{"formula": "tungsten molybdenum vanadium selenide WMoVSe6", "sg": "Cm, No. 8", "xc": "PBEsol+DMFT", "largest long-lived d-shell local moment in the paramagnetic state [μ_B]": 0.488, "max. d-shell μ_inst [μ_B]": 1.853, "mass enhancement m*/m": 1.337}
{"formula": "low-temperature orthorhombic La2NiO4", "xc": "PBEsol+DMFT", "largest long-lived d-shell local moment in the paramagnetic state [μ_B]": 1.837, "max. d-shell μ_inst [μ_B]": 1.889}
{"formula": "calcium cobalt palladium germanide CaCoPdGe2", "sg": "I-4m2, No. 119", "case": "neutral palladium-on-cobalt antisite defect (Pd_Co), 25-atom simulation cell", "xc": "PBEsol+DMFT", "largest long-lived d-shell local moment in the paramagnetic state [μ_B]": 0.491, "max. d-shell μ_inst [μ_B]": 1.477}
{"formula": "iron zinc oxide FeZnO3", "sg": "R-3, No. 148", "case": "mercury dopant on a zinc site (Hg_Zn), on 1 of 8 sublattice sites", "xc": "PBEsol+DMFT", "largest long-lived d-shell local moment in the paramagnetic state [μ_B]": 4.616, "max. d-shell μ_inst [μ_B]": 4.652}
{"formula": "niobium vanadium nitride Nb4VN5", "sg": "P-6m2, No. 187", "xc": "PBEsol+DMFT", "largest long-lived d-shell local moment in the paramagnetic state [μ_B]": 0.039, "max. d-shell μ_inst [μ_B]": 1.687}
{"formula": "titanium nickel germanide TiNiGe", "case": "(110) film, about 8 Å thick, orientation given in the ordered crystal's axes, with silicon in place of the outermost germanium", "xc": "PBEsol+DMFT", "largest long-lived d-shell local moment in the paramagnetic state [μ_B]": 0.234, "max. d-shell μ_inst [μ_B]": 1.655}
{"formula": "Mo3VS6Se2", "sg": "P3m1, No. 156", "case": "neutral sulfur-on-selenium antisite defect (S_Se) (site 1 of 2), 36-atom simulation cell", "xc": "PBEsol+DMFT", "largest long-lived d-shell local moment in the paramagnetic state [μ_B]": 0.526, "max. d-shell μ_inst [μ_B]": 1.829}
{"formula": "TaNbN", "sg": "P-3m1", "xc": "PBEsol+DMFT", "largest long-lived d-shell local moment in the paramagnetic state [μ_B]": 0.054, "max. d-shell μ_inst [μ_B]": 1.677}